Calculated properties

* a-InGaZnO4 at a low density of 5.24 g/cm³, O atom (bonded to 2 In and 1 Zn; 3.89 Å from the defect) at an O vacancy (charge +2; the missing O was bonded to 1 In, 1 Ga and 1 Zn; nearest metals In at 2.6 Å, Zn at 2.9 Å and Zn at 3.4 Å): DFT-r2SCAN (remark: not checked against measurements; a learned potential made the glass; includes a lasting rearrangement of the glass; without the cell's charged background, about 0.2 eV higher per unit of positive charge; with the core hole its sign may differ) O 1s binding energy shift in the initial-state approximation, relative to the O mean in the pristine film -0.48 eV, change in the atom's initial-state O 1s binding energy on introducing the defect 0.26 eV